compound; symmetry; system; theory; remark; result; measured
Co3Ag7; C2/m; -; MACE-MPA-0 (machine-learned potential); -; "shear modulus (Hill average) 29.86 GPa; Young's modulus (Hill average) 81.38 GPa; Poisson's ratio (Hill average) 0.363; longitudinal speed of sound in a polycrystal 3.806 km/s; transverse speed of sound in a polycrystal 1.767 km/s; elastic Debye temperature 234.2 K"; -
NaLi₂CrO₄; I4̄2m; pressurized to 5 GPa; DFT-PBEsol; -; net magnetic moment 0.12 μB per atom; -
CaGa₂Se₂Te₂; Cccm; -; HISS; -; volume 28.7 Å³ per atom; -
MnFe14Si; Cmmm; +0.75% uniaxial strain along [100]; DFT-PBEsol; -; net magnetic moment 1.83 μB per atom; -
Nb₃In; P4/mmm; -; HISS; -; theoretical band gap 0.00 eV; Nb3In (Pm-3n): band gap 0 eV (a metal, no gap)
Co₄NiCu₃; R3̄m; pressurized to 7.5 GPa; DFT-r2SCAN; -; theoretical band gap 0.00 eV; -
Cd₃Zn₃S₂Se₄; Pm; -; Stillinger-Weber (force field); without LO-TO splitting; highest zone-center phonon frequency 427 cm⁻¹; -
Ce₂HfO₆; P3̄m1; -; DFT (LDA); -; volume 12.0 Å³ per atom; -
BiSb₃SeTe₅; -; free-standing 2D crystal, +4% in-plane uniaxial strain perpendicular to the shortest lattice vector, other dimensions fixed; DFT-PBEsol; -; "hole mass (harmonic mean over directions) 0.362 m_e; energy relative to the unstrained cell 8.845 meV/atom; uniaxial stress, positive in tension 2.217 N/m"; -
ε-tricobalt nitride; -; in the ferromagnetic phase; PBEsol+SOC; -; theoretical band gap 0.00 eV; -
Cs₂ZnSnTeSe₃; Cm; -; DFT-r2SCAN; -; hole mass (harmonic mean over directions) 0.635 m_e; -
Hf2TiSiO8; Cmm2; -1% biaxial strain in the (001) plane; DFT-HSE06; -; theoretical smallest direct gap 3.785 eV; -
Ga₅AlN₃As₃; P3m1; -; DFT-HSE06; -; density of states within about 0.4 eV of the Fermi level 0.045 states/eV per atom; -
Ca3FeN3; Cmcm; -; DFT-PBEsol; doubtful; largest spin moment on one atom 1.462 μB; -
Co₃Si₂; R3̄m; lattice fixed to that of Co₃Ge₂; PBEsol+DMFT; -; "largest lasting moment of a d shell in the paramagnet 0.278 μB; largest instantaneous moment of a d shell 1.412 μB; mass enhancement of the quasiparticles 1.541"; -
Hf₂VC₂N; Imm2; -; RPA@r2SCAN; -; formation energy -1.05 eV per atom; -